First-principles data

formula	case	method	remark	segregation energy relative to a substitutional site in bulk W (negative = favorable segregation) [eV]
Zn solute at the Σ5(310)[001] STGB in bcc W	solute swapped for a W atom 1.2 Å from the plane of the boundary, one per 0.79 nm² of boundary area	r2SCAN	this method missed its lab check	-0.61